PBEsol ΔSCF on r²SCAN+rVV10 geometries run on bare (-111) surface of monoclinic ZrO2, surface Zr atom (bonded to 6 O, and to F of the adsorbate; 0.8 Å below the adsorbate-free surface's top heavy atom; one of 2 alike) beside reacted CF2 (split into CF (on O and Zr) and F (on Zr)), coverage = 0.75/nm2 (remark: its lab check passed, but had no case like this; its calibration, in a metal, may not carry over; other products may be lower; less sure for a transition metal in a compound) finished: core-level Zr 3d5/2 binding energy (from the vacuum level of the adsorbate-free surface, calibrated to one measured line) = 186.44 eV